Simulation summary

When a surface Zn atom (bonded to 3 O, and to Cl of the adsorbate; 0.1 Å above the adsorbate-free surface's top heavy atom; one of 3 alike) beside the adsorbed product of the step TiCl3* → TiCl2* + Cl* (earlier: TiCl4 dissociates at its bond to Cl) on clean wz-ZnO(10$\bar{1}$0) surface (θ = 0.75 nm⁻²) is calculated with r2SCAN+rVV10 (remark: the product may have lower forms), the shortest bond length Zn-O is 1.87 Å, the longest bond length Zn-O is 2.12 Å and the bond length Zn-Cl (to the adsorbate) is 2.34 Å.